amorphous 2:1:3 indium-gallium-zinc oxide, In atom (bonded to 6 O; 3.97 Å from the defect) at interstitial H (charge -1; as H on metal; nearest metals Zn at 1.7 Å, Ga at 1.8 Å, In at 2.6 Å, Ga at 3.0 Å and Zn at 3.0 Å)
functional: HSE06 on r2SCAN geometries
remark: such values missed their lab check, which had only other elements; a learned potential made the glass; usually not the lowest form at this charge; the sign means little, as η is near 1
quadrupole coupling C_Q of ¹¹⁵In: 143 MHz

non-crystalline In-Zn oxide of metal composition In:Zn = 5:1, In atom (with a share of the trapped electrons; neighbours O at 2.09, 2.10, 2.12 and 2.22 Å; nearest metal In at 2.90 Å; 1.9 Å from the defect) at an O vacancy (charge 0; the missing O was bonded to 4 In; nearest metals In at 1.9 Å, In at 1.9 Å, In at 2.3 Å, In at 2.4 Å and In at 3.8 Å)
functional: HSE06 on r2SCAN geometries
remark: such values missed their lab check, which had only other elements; a learned potential made the glass; it may ionize in a larger cell
quadrupole coupling C_Q of ¹¹⁵In: -83 MHz
field-gradient asymmetry η: 0.81

amorphous In-Ga-Zn oxide (In:Ga:Zn = 1:3:6), In atom (bonded to 5 O at 2.00 to 2.31 Å), defect-free, quenched sample 8
functional: r2SCAN with semicore states
remark: such values missed their lab check, which had only other elements; a learned potential made the glass
quadrupole coupling C_Q of ¹¹⁵In: -413 MHz

amorphous 3:1:1 indium-gallium-zinc oxide, In atom (bonded to 5 O; 2.72 Å from the defect) at interstitial H (charge +1; as a hydroxyl; nearest metals Ga at 2.4 Å, In at 2.6 Å, In at 2.7 Å, Zn at 2.8 Å and In at 3.0 Å)
functional: LAK on r2SCAN geometries
remark: such values missed their lab check, which had only other elements; a learned potential made the glass
quadrupole coupling C_Q of ¹¹⁵In: -149 MHz

non-crystalline In-Ga oxide of metal composition In:Ga = 1:1, In atom (bonded to 6 O; 3.57 Å from the defect) at an O vacancy (charge 0; the missing O was bonded to 3 In and 1 Ga; nearest metals Ga at 1.5 Å, In at 2.0 Å, In at 2.4 Å, In at 2.5 Å and Ga at 3.5 Å)
functional: LAK on r2SCAN geometries
remark: such values missed their lab check, which had only other elements; a learned potential made the glass
quadrupole coupling C_Q of ¹¹⁵In: 185 MHz

amorphous In-Ga oxide (In:Ga = 2:1), In atom (bonded to 5 O at 2.06 to 2.24 Å) (the higher in coupling of 2 such), defect-free, quenched sample 4
functional: r2SCAN with semicore states
remark: such values missed their lab check, which had only other elements; a learned potential made the glass
quadrupole coupling C_Q of ¹¹⁵In: 354 MHz

amorphous In-Zn oxide (In:Zn = 2:1), In atom (bonded to 6 O at 2.14 to 2.28 Å) (the lower in coupling of 2 such), defect-free, quenched sample 6
functional: r2SCAN with semicore states
remark: such values missed their lab check, which had only other elements; a learned potential made the glass
quadrupole coupling C_Q of ¹¹⁵In: -135 MHz

amorphous 1:1:4 indium-gallium-zinc oxide, In atom (bonded to 6 O at 2.10 to 2.48 Å), defect-free quenched configuration #6
functional: LAK on r2SCAN geometries
remark: such values missed their lab check, which had only other elements; a learned potential made the glass
quadrupole coupling C_Q of ¹¹⁵In: 355 MHz

amorphous 1:4:1 indium-gallium-zinc oxide, In atom (bonded to 6 O; 3.56 Å from the defect) at an O vacancy (charge +2; the missing O was bonded to 1 Ga and 2 Zn; nearest metals Ga at 2.2 Å, Zn at 2.4 Å, Zn at 2.6 Å, Ga at 3.2 Å and Ga at 3.5 Å)
functional: LAK on r2SCAN geometries
remark: such values missed their lab check, which had only other elements; a learned potential made the glass; includes a lasting rearrangement of the glass
quadrupole coupling C_Q of ¹¹⁵In: -156 MHz

amorphous In-Ga-Zn oxide (In:Ga:Zn = 5:1:3), In atom (bonded to 6 O at 2.18 to 2.39 Å), defect-free, quenched sample 5
functional: LAK on r2SCAN geometries
remark: such values missed their lab check, which had only other elements; a learned potential made the glass
quadrupole coupling C_Q of ¹¹⁵In: 196 MHz

non-crystalline In-Ga oxide of metal composition In:Ga = 1:5, In atom (bonded to 6 O; 3.96 Å from the defect) at an O vacancy (charge 0; the missing O was bonded to 3 Ga; nearest metals Ga at 1.9 Å, Ga at 2.2 Å, Ga at 2.4 Å, Ga at 2.6 Å and Ga at 3.9 Å)
functional: HSE06 on r2SCAN geometries
remark: such values missed their lab check, which had only other elements; a learned potential made the glass
quadrupole coupling C_Q of ¹¹⁵In: -208 MHz

amorphous 10:1:1 indium-gallium-zinc oxide, In atom (bonded to 6 O; 3.96 Å from the defect) at interstitial H (charge -1; as H on metal; nearest metals In at 1.8 Å, Zn at 2.2 Å, In at 2.8 Å, In at 3.2 Å and In at 3.2 Å)
functional: LAK on r2SCAN geometries
remark: such values missed their lab check, which had only other elements; a learned potential made the glass; usually not the lowest form at this charge; includes a lasting rearrangement of the glass
quadrupole coupling C_Q of ¹¹⁵In: 264 MHz

amorphous 1:2:1 indium-gallium-zinc oxide, In atom (bonded to 5 O; 3.59 Å from the defect) at an O vacancy holding two H (charge 0; as two H on metals; the missing O was bonded to 2 Ga and 1 Zn; nearest metals Ga at 1.7 Å, Zn at 2.6 Å, Ga at 2.6 Å, Ga at 3.1 Å and Ga at 3.1 Å)
functional: HSE06 on r2SCAN geometries
remark: such values missed their lab check, which had only other elements; a learned potential made the glass; includes a lasting rearrangement of the glass
quadrupole coupling C_Q of ¹¹⁵In: -119 MHz

amorphous 4:1:1 indium-gallium-zinc oxide, In atom (bonded to 4 O; 3.61 Å from the defect) at an O vacancy with one H 2.5 Å away (charge -1; as H on metal; the missing O was bonded to 4 In; the metals nearest to the vacant site are In at 1.9 Å, In at 2.0 Å, In at 2.0 Å, In at 2.4 Å and In at 3.7 Å)
functional: r2SCAN
remark: such values missed their lab check, which had only other elements; a learned potential made the glass; the structure isn't a minimum in HSE06; it may ionize in a larger cell; metals trap two of the electrons, and in HSE06 such forms are almost never as stable as charge +1; includes a lasting rearrangement of the glass
quadrupole coupling C_Q of ¹¹⁵In: -261 MHz
field-gradient asymmetry η: 0.79

non-crystalline In-Ga oxide of metal composition In:Ga = 1:2, In atom (bonded to 5 O; 3.19 Å from the defect) at interstitial H (charge +1; as a hydroxyl; nearest metals Ga at 2.5 Å, In at 2.6 Å, Ga at 2.7 Å, Ga at 2.8 Å and In at 3.2 Å)
functional: LAK on r2SCAN geometries
remark: such values missed their lab check, which had only other elements; a learned potential made the glass
quadrupole coupling C_Q of ¹¹⁵In: 208 MHz

amorphous In-Ga-Zn oxide (In:Ga:Zn = 2:1:2), In atom (bonded to 4 O; to 5 O without the defect; 3.54 Å from the defect) at an O vacancy holding two H (charge +2; as one H on metal and a hydroxyl; the missing O was bonded to 1 In, 1 Ga and 1 Zn; nearest metals Ga at 1.7 Å, In at 2.3 Å, Zn at 2.4 Å, In at 3.3 Å and Zn at 3.4 Å)
functional: LAK on r2SCAN geometries
remark: such values missed their lab check, which had only other elements; a learned potential made the glass
quadrupole coupling C_Q of ¹¹⁵In: 269 MHz

amorphous 2:3:1 indium-gallium-zinc oxide, In atom (bonded to 6 O; 3.83 Å from the defect) at interstitial H (charge -1; as H on metal; nearest metals Ga at 1.7 Å, Zn at 1.8 Å, Ga at 2.7 Å, Ga at 3.1 Å and In at 3.2 Å)
functional: LAK on r2SCAN geometries
remark: such values missed their lab check, which had only other elements; a learned potential made the glass; usually not the lowest form at this charge
quadrupole coupling C_Q of ¹¹⁵In: 225 MHz

non-crystalline In-Ga oxide of metal composition In:Ga = 3:1, In atom (bonded to 6 O; 3.81 Å from the defect) at an O vacancy (charge +2; the missing O was bonded to 3 In and 1 Ga; nearest metals In at 2.0 Å, In at 2.0 Å, Ga at 2.2 Å, In at 2.6 Å and Ga at 3.7 Å)
functional: HSE06 on r2SCAN geometries
remark: such values missed their lab check, which had only other elements; a learned potential made the glass
quadrupole coupling C_Q of ¹¹⁵In: 173 MHz

amorphous In-Zn oxide (In:Zn = 1:3), In atom (bonded to 4 O at 2.01 to 2.10 Å), defect-free, quenched sample 5
functional: r2SCAN with semicore states
remark: such values missed their lab check, which had only other elements; a learned potential made the glass
quadrupole coupling C_Q of ¹¹⁵In: 306 MHz

amorphous 5:1:6 indium-gallium-zinc oxide, In atom (bonded to 6 O; 2.70 Å from the defect) at an O vacancy holding two H (charge +2; as one H on metal and a hydroxyl; the missing O was bonded to 4 Zn; nearest metals Zn at 1.9 Å, Zn at 1.9 Å, Zn at 2.0 Å, Zn at 2.0 Å and Ga at 3.6 Å)
functional: HSE06 on r2SCAN geometries
remark: such values missed their lab check, which had only other elements; a learned potential made the glass
quadrupole coupling C_Q of ¹¹⁵In: 170 MHz

non-crystalline In-Zn oxide of metal composition In:Zn = 1:1, In atom (bonded to 4 O; to 6 O without the defect; 1.88 Å from the defect) at an O vacancy with one H 2.2 Å away (charge -1; as H on metal; the missing O was bonded to 2 In and 1 Zn; the metals nearest to the vacant site are Zn at 1.7 Å, In at 1.7 Å, In at 1.9 Å, Zn at 3.1 Å and Zn at 3.5 Å)
functional: LAK on r2SCAN geometries
remark: such values missed their lab check, which had only other elements; a learned potential made the glass; it may ionize in a larger cell; metals trap two of the electrons, and in HSE06 such forms are almost never as stable as charge +1
quadrupole coupling C_Q of ¹¹⁵In: 243 MHz

amorphous 1:3:2 indium-gallium-zinc oxide, In atom (bonded to 5 O at 2.06 to 2.29 Å), defect-free quenched configuration #6
functional: r2SCAN with semicore states
remark: such values missed their lab check, which had only other elements; a learned potential made the glass; the sign means little, as η is near 1
quadrupole coupling C_Q of ¹¹⁵In: 217 MHz

amorphous 3:2:1 indium-gallium-zinc oxide, In atom (bonded to 6 O; 2.76 Å from the defect) at an O vacancy (charge +2; the missing O was bonded to 1 In, 2 Ga and 1 Zn; nearest metals Zn at 2.4 Å, Ga at 2.5 Å, In at 2.8 Å, Ga at 2.9 Å and Ga at 3.5 Å)
functional: LAK on r2SCAN geometries
remark: such values missed their lab check, which had only other elements; a learned potential made the glass
quadrupole coupling C_Q of ¹¹⁵In: 266 MHz

amorphous In-Ga-Zn oxide (In:Ga:Zn = 2:1:1), In atom (bonded to 5 O and 1 H; to 5 O without the defect; 1.98 Å from the defect) at an O vacancy holding one H (charge -1; as H on metal; the missing O was bonded to 1 Ga and 2 Zn; nearest metals Zn at 1.6 Å, Ga at 1.6 Å, Zn at 2.6 Å, Zn at 2.7 Å and Zn at 3.4 Å)
functional: HSE06 on r2SCAN geometries
remark: such values missed their lab check, which had only other elements; a learned potential made the glass; it may ionize in a larger cell; metals trap two of the electrons, and in HSE06 such forms are almost never as stable as charge +1
quadrupole coupling C_Q of ¹¹⁵In: 205 MHz

amorphous 3:1:2 indium-gallium-zinc oxide, In atom (neighbours O at 2.06, 2.13, 2.19, 2.22 and 2.22 Å; nearest metal Ga at 3.04 Å; 1.96 Å from the defect) at an O vacancy (charge +2; the missing O was bonded to 2 In, 1 Ga and 1 Zn; nearest metals In at 2.0 Å, Ga at 2.1 Å, In at 2.6 Å, Zn at 2.8 Å and Zn at 3.2 Å)
functional: HSE06 on r2SCAN geometries
remark: such values missed their lab check, which had only other elements; a learned potential made the glass; includes a lasting rearrangement of the glass
quadrupole coupling C_Q of ¹¹⁵In: -87 MHz
field-gradient asymmetry η: 0.67

non-crystalline In-Zn oxide of metal composition In:Zn = 1:5, In atom (bonded to 4 O and 1 H; to 5 O without the defect; 1.87 Å from the defect) at interstitial H (charge -1; as H on metal; nearest metals Zn at 1.7 Å, In at 1.9 Å, Zn at 2.7 Å, Zn at 2.8 Å and Zn at 3.0 Å)
functional: LAK on r2SCAN geometries
remark: such values missed their lab check, which had only other elements; a learned potential made the glass; usually not the lowest form at this charge; includes a lasting rearrangement of the glass
quadrupole coupling C_Q of ¹¹⁵In: 225 MHz

amorphous InGaZnO4 of low density (5.24 g/cm³), In atom (bonded to 5 O; 2.65 Å from the defect) at interstitial H (charge +1; as a hydroxyl; nearest metals Zn at 2.5 Å, In at 2.7 Å, Zn at 3.0 Å, Zn at 3.1 Å and Ga at 3.4 Å)
functional: r2SCAN
remark: such values missed their lab check, which had only other elements; a learned potential made the glass; includes a lasting rearrangement of the glass
quadrupole coupling C_Q of ¹¹⁵In: -196 MHz
field-gradient asymmetry η: 0.48